Simulation summary

Compound	Space group	Case	Theory	Remark	Electron effective mass m* [m_e]	experimental value
Cu2ScAlO4	P-3m1	1 + 1 superlattice	PW91	-	0.61	-
cubic BaTiO3	Pm-3m	-	PBE+U	-	0.63	BaTiO3 (phase not stated): electron mass 10 m_e (smallest effective mass, slightly oxygen-deficient)
Ge2SSe3Sn2	Pm	2 + 2 superlattice	LDA	-	0.30	-
HgSSeZn	P3m1	-	PBEsol	doubtful: the gap is so narrow that the bands may be inverted	0.03	-
AsGa3P2	Cm	-	PBEsol+D3(BJ)	-	0.16	-
Zn4S3Se	Cm	-	r2SCAN	-	0.18	-
Bi2LiNaTe4	Pmma	2 + 2 superlattice	r2SCAN	doubtful: differences from other cells or methods may come from unequal k-meshes, smearings or other settings	0.07	-
AlGaO8P2	C2	1 + 1 superlattice	LDA	-	0.55	-
matlockite-type BaBrF	-	-	revPBE	-	0.58	-
hexagonal zinc telluride	P6_3mc	-	GLLB-SC	-	0.10	ZnTe (F-43m): electron mass 0.12 m_e (weighted average over directions)
CsRbSnCl6	R-3m	2 + 2 superlattice	PBE	-	0.61	-
ordered Cs0.5Rb0.5Br	P4/mmm	3 + 3 superlattice	PBE	-	0.36	-